{"compound": "hexagonal BN", "system": "Be_{B}, at the measured lattice, charge 0, spin 1/2, about C2v symmetry, nucleus: B with 3 N at 1.44 to 1.45 Å, 1.44 Å from the atom with the most spin, mean of 2 alike", "method": "hybrid DFT (HSE06)", "CQ(¹¹B) [MHz]": 3.72, "asymmetry parameter of the electric-field-gradient (EFG) tensor": 0.10, "Voronoi spin population of the atom [electrons]": -0.011, "s contribution to the site's PAW-sphere spin magnetisation [electrons]": -0.004, "integrated p spin density inside the atomic PAW sphere [electrons]": -0.015}